Calculated properties

Si4C3Ge (#38), neutral Ge vacancy defect, pure-element reservoirs, 32-atom supercell by GGA-PBE => defect formation energy -0.82 eV